Simulation summary

Task: estimate the LDA result for ZrSnS2Se2 [No. 10] (remark: doubtful).
Answer: density of states within about 0.2 eV of the Fermi level 0.185 states/eV per atom